{"compound": "SnSi2CGe2", "space_group": "No. 156", "method": "DFT (PBE)", "volume [Å³ per atom]": 20.1}
{"compound": "Pt2ZnCoO4", "space_group": "P2/m", "system": "-1% biaxial strain in the (100) plane", "method": "PET-MAD-S 1.6 (machine-learned potential)", "volume [Å³ per atom]": 10.6}